We ran r2SCAN on the (110) surface of GdTl3 in Pm-3m (ending in 2 Tl over GdTl) and found that its work function is 3.85 eV. We ran r²SCAN with HSE06 band edges on an O vacancy defect (v_O) in Ca₆SnO₈ in Fm3̄m (site 24e at 0.22 0 0, in the growth that favours it most) (remark: further charges may be stable) and found that its formation energy with the Fermi level at midgap is 1.75 eV.